ordered K0.5Rb0.5IO3 in Pm was studied in LDA (remark: doubtful: it includes the strain energy of another functional's geometry), where its energy of mixing from RbIO3 and KIO3 in the Pmn21 structure equals 0.779 meV/atom.